formula & symmetry & system & theory & calculated smallest valence-to-conduction band gap at the same k-point [eV] \\
\hline
CdSnSb2 & I-42d & (110) surface, 9.2 Å film & DFT-PBEsol & 0.635 \\
tetragonal cadmium mercury telluride (CdHgTe$_{2}$) & I$\bar{4}$2d, No. 122 & (110) surface plane, t$_{film}$ = 6.9 Å & HISS & 2.047 \\
tetragonal potassium borohydride & - & (001) surface plane, t$_{film}$ = 6.5 Å & HISS & 7.481 \\
monoclinic Al$_{6}$PAs$_{5}$ & C2, No. 5 & (100) surface plane, t$_{film}$ = 17.9 Å & HISS & 1.936 \\